Simulation summary

the reaction SiH2I2* → SiHI2* + H* on Si-terminated tetragonal MoSi2(112) precovered with 8.1 Cl per nm², 1.24 nm² cell by optB88-vdW//rev-vdW-DF2 (remark: the same calculation in rev-vdW-DF2 missed its lab check on clean surfaces' barriers; the surface itself rearranges; the layer has a lower arrangement that the search missed; the layer rearranges into a higher form than its reference, and a lower one may exist; may include a further rebuilding of the surface) -> activation barrier from the adsorbed reactant 2.39 eV
O-doped 3C-SiC (F-43m) with 3.12% of the Si sites substituted (1.5×10²¹ cm⁻³), periodic array of neutral dopants, at the undoped r2SCAN lattice, site symmetry mm2 by r²SCAN (remark: not checked against measurements) -> mean nearest-neighbor distance of O 2.006 Å, shortest nearest-neighbor distance of O 1.556 Å, longest nearest-neighbor distance of O 2.457 Å, displacement of O from the lattice site 0.47 Å, magnetic moment per dopant 2 μB, mean nearest-neighbor distance of the replaced atom in the undoped host 1.887 Å